Simulation summary

When C$_{8}$H$_{20}$Cu$_{2}$I$_{2}$N$_{4}$S$_{4}$ in P$\bar{1}$ (at 0.5 gigapascals) is calculated with r2SCAN+D3(BJ) (remark: doubtful: the k-points may have missed a band edge, or a crossing of bands), the effective mass of electrons is 6.79 m0. When Pb$_{5}$MgSeTe$_{5}$ in P3m1 is calculated with r²SCAN, the mean atomic volume is 32.5 Å³ per atom. We ran PBEsol on Hf$_{4}$PdPtNi$_{2}$Si$_{4}$ in Pm and found that its effective mass of electrons is 0.81 m0. We ran PBEsol+U on LaCuOTe in P4/nmm and found that its orientationally averaged effective hole mass (harmonic average) is 0.405 m0.